compound & symmetry & system & method & surface energy σ [J m-2] \\
\hline
YScCu & I4mm & (110) surface, 9.4 Å film & r2SCAN+D3(BJ)-ATM & 1.25 \\